Crystal, Symmetry, Case, Functional, Remark, Surface energy [J m⁻²]
NbV5W4 intermetallic, "P4/mmm, tetragonal", "(110) surface plane, d_slab = 4.3 Å", PET-OMAD-S (machine-learned potential), -, 2.85
Li2BaGeO4, I-42m, "(100) surface, 5.4 Å film", BEEF-vdW, doubtful: it includes the strain energy of another functional's geometry, 0.72
Rb2KAt3, P-3m1, "(11-20) surface, 10.4 Å film", r2SCAN+SOC, doubtful: it includes the strain energy of another functional's geometry, 0.17
magnesium lead tin selenide MgPb2SnSe4, "C2/m, monoclinic", "(010) surface plane, d_slab = 10.4 Å", r2SCAN+rVV10, -, 0.57
InGa2P2Sb(010) surface, "Cm, monoclinic", d_slab = 6.2 Å, vdW-DF, doubtful: it includes the strain energy of another functional's geometry, 0.60
Ca2Ti2SnO8, C2/m, "(110) surface, 5.3 Å film", rigid-ion Morse (force field), -, 1.08
Mg2AuAg intermetallic, "Fm-3m, cubic", "(110) surface plane, d_slab = 6.9 Å", LDA, doubtful: it includes the strain energy of another functional's geometry, 1.21
Ta4Mo3 intermetallic, "R-3m, rhombohedral", "(0001) surface plane, d_slab = 6.5 Å", PBEsol, -, 3.23